CaAuAs in P-62m | HSE06 (remark: doubtful: it includes the strain energy of another functional's geometry) | ΔEf: -0.9 eV atom⁻¹
hexagonal CSi3 in P-6m2, #187 | LDA | near-Fermi-level density of states (DOS, window half-width ≈ 0.2 eV): 0.163 states/eV per atom
tetragonal BaAgIn6 in P4/mmm, #123 | PBEsol | softest optical mode frequency at q = 0 (negative if unstable): 20.08 cm^-1 | e-ph resistivity at room temperature (I ∥ ab): 19.04 micro-ohm cm | ρph(300 K) along c: 41.11 micro-ohm cm | electron-phonon coupling parameter: 0.427 | mean free path of electrons at room temperature: 9.397 nm
monoclinic Tl2GeSeTe in P21/m, #11 | PBEsol (remark: doubtful) | static dielectric constant: 44
orthorhombic Li2PbSSe2 in Cmc21, #36 | HLE16 (remark: doubtful) | one-third of the trace of the high-frequency dielectric tensor: 5.321 | directionally averaged long-wavelength refractive index: 2.307
orthorhombic GaAl3PAs3 in Amm2, #38, ε_biax = -3% in the (001) plane | PBEsol (remark: without LO-TO splitting) | highest Γ-point phonon frequency: 419 cm^-1
orthorhombic Ti3Ge2Si4 in C222, #21 | SevenNet-l3i5 (machine-learned potential) | volume per atom: 15 Å³/atom
trigonal GaBNSb in P3m1, #156, ε_biax = +2.4% in the (0001) plane | PBEsol | ⟨vF⟩: 3.859 10⁵ m/s
tetragonal CuAl2AsTe2 in I-4m2, #119 | PBEsol | C13: 49.35 GPa | C33: 87.50 GPa | C44: 37.55 GPa | νH: 0.300 | polycrystalline longitudinal sound velocity: 4.554 km/s | transverse acoustic velocity vT in polycrystalline form: 2.435 km/s
monoclinic HgTl2PbCl4 in C2/m, #12, ε_biax = -3% in the (100) plane | HSE06 | calculated lowest direct band-gap energy E_dir: 3.103 eV
Cu2ZnGeSe2Te2 in Fmm2, on the lattice of Cu2CdGeSe2Te2 | optB86b-vdW | near-Fermi-level density of states (DOS, window half-width ≈ 0.2 eV): 0.135 states/eV per atom
rhombohedral TiNbP2 in R3m, #160 | PBEsol (remark: without LO-TO splitting) | highest Γ-point phonon frequency: 405 cm^-1